First-principles data

DD-RSH-CAM run on chlorate of potash (space group P3m1, no. 156) finished: offset of the lowest direct gap above the band gap calculated with DD-RSH-CAM = 0.02 eV
DD-RSH-CAM run on P2O5 (space group Fdd2) finished: offset of the lowest direct gap above the band gap calculated with DD-RSH-CAM = 0.00 eV
DD-RSH-CAM with spin-orbit coupling run on ordered ZnSe₀.₅S₀.₅ (space group I-42d, no. 122) finished: offset of the lowest direct gap above the band gap calculated with DD-RSH-CAM = 0.00 eV
DD-RSH-CAM with spin-orbit coupling run on BBaF₅ (space group P2₁, no. 4) finished: offset of the lowest direct gap above the band gap calculated with DD-RSH-CAM = 0.00 eV